compound  symmetry  method  remark  result
triclinic PdPtSn₂S₈  No. 2  HSE06+D3(BJ)  -  hole conductivity effective mass (directional harmonic mean) 0.509 m0; arithmetic mean of the Voigt and Reuss shear moduli 34.18 GPa; polycrystalline Young's modulus (Hill) 84.60 GPa; ω_max(Γ) of the simulation cell 360.9 cm⁻¹; ΔH_mix relative to PdSnS₄ (C2/m) and PtSnS₄ (C2/m) 0.356 meV/atom; ν (Hill average) 0.238
rhombohedral BaIr  No. 166  PBEsol  doubtful  lowest optical-branch frequency at the BZ center (negative for an imaginary mode) 59.66 cm⁻¹